DFT results

Crystal; Case; Functional; Remark; Mean N-Cu ICOHP (added N bonded to 5 Cu, with at least one of those over 0.6 Å above it) [eV]; Mean N-Cu bond order ICOBI (added N bonded to 5 Cu, with at least one of those over 0.6 Å above it)
Cu(111) surface carrying 9.1 adsorbed nitrogen atoms per nm², with no termination before adsorption; 0.66 nm² cell; r²SCAN+rVV10; "a rebuilt layer, which a real surface needn't reach; from a provisional projection"; -2.88; 0.39